Task: estimate the harmonic transition-state theory on optB88-vdW//rev-vdW-DF2 result for CH3C(CH3)NH(a) → CH3C(CH3)N(a) + H(a) on the Mo(321) facet (remark: the same calculation in rev-vdW-DF2 missed its lab check on barriers).
Answer: log10 of the forward rate constant in s⁻¹ (200 °C) 5.2, log10 of the forward rate constant in s⁻¹ (300 °C) 6.6, log10 of the forward rate constant in s⁻¹ (400 °C) 7.6, log10 of the backward rate constant in s⁻¹ (300 °C, per site at unit coverages) -0.8 and log10 of the reaction probability per collision from the gas (300 °C) 0.0

Task: estimate the harmonic transition-state theory on rev-vdW-DF2 result for the reaction HCOOH* → HCO* + OH* on Ru(0001) precovered with 1.3 (EtCp) per nm² (slab cell with a surface area of 1.59 nm²) (remark: this method missed its lab check on clean surfaces' barriers).
Answer: log10 of the forward rate constant in s⁻¹ (200 °C) 10.4, log10 of the forward rate constant in s⁻¹ (300 °C) 10.6 and log10 of the forward rate constant in s⁻¹ (400 °C) 10.9